DFT results

Crystal, System, Theory, Remark, ΔE‡ (relative to the separated gas molecule and glass) [eV]
"a-SiO2 (normal density, bond-switching model)", "reaction Si-O + HCl → Si-Cl + H-O of one molecule with one Si-O bond, lowest found in a search over such bonds", r²SCAN on r²SCAN+rVV10 geometries, "barely checked against measurements; the glass is a bond-switching model; probably about 0.2 eV too low, to judge by coupled cluster on molecules; the attacked bond doesn't fully break", 0.77